- β-Si3N4 (P63/m), C on Si's site next to O on N's site, charge 0, spin 1/2, on the N site with 3 Si at a mean 1.73 Å, about Cs symmetry, nucleus: Si with 4 N at 1.73 to 1.74 Å, 4.68 Å from the atom with the most spin, mean of 2 alike: DD-PBE0 on HSE06 geometries (remark: the isotropic part lacks core polarization) ²⁹Si isotropic hyperfine coupling constant -4.14 MHz, A_dip(²⁹Si) (A∥ = A_iso + 2A_dip) 0.12 MHz
- Si, zinc at a substitutional site neighboring an interstitial iron atom, charge -1, spin 3/2, about C3v symmetry, nucleus: Si with 3 Si at 2.34 to 2.37 Å, 1 Zn at 2.42 Å and 1 Fe at 2.65 Å, 2.65 Å from the atom with the most spin, mean of 3 alike: DD-PBE0 on HSE06 geometries (remark: the isotropic part lacks core polarization) ²⁹Si isotropic hyperfine coupling constant -14.5 MHz, A_dip(²⁹Si) (A∥ = A_iso + 2A_dip) -2.16 MHz
- 4H-SiC, interstitial nitrogen atom, 4H polytype, charge +2, spin 1/2, about Cs symmetry, nucleus: Si with 3 C at 1.83 to 1.86 Å and 1 N at 1.84 Å, 1.84 Å from the atom with the most spin, mean of 2 alike: r2SCAN on HSE06 geometries (remark: the isotropic part lacks core polarization) ²⁹Si isotropic hyperfine coupling constant 10.7 MHz, A_dip(²⁹Si) (A∥ = A_iso + 2A_dip) -0.39 MHz
- Si2N2O (Cmc21), Sn on Si's site, charge -1, spin 1/2, about C1 symmetry, nucleus: Si with 1 O at 1.61 Å and 3 N at 1.66 to 1.75 Å, 3.07 Å from the atom with the most spin: DD-PBE0 on HSE06 geometries (remark: this charge is never the stable one; the isotropic part lacks core polarization) ²⁹Si isotropic hyperfine coupling constant 6.01 MHz, A_dip(²⁹Si) (A∥ = A_iso + 2A_dip) -1.38 MHz
- α-quartz SiO2, phosphorus incorporated on the silicon sublattice neighboring a silicon vacancy, charge 0, spin 1/2, about C1 symmetry, nucleus: Si with 4 O at 1.60 to 1.61 Å, 4.16 Å from the atom with the most spin: r2SCAN on HSE06 geometries (remark: the isotropic part lacks core polarization) ²⁹Si isotropic hyperfine coupling constant -0.83 MHz, A_dip(²⁹Si) (A∥ = A_iso + 2A_dip) -0.26 MHz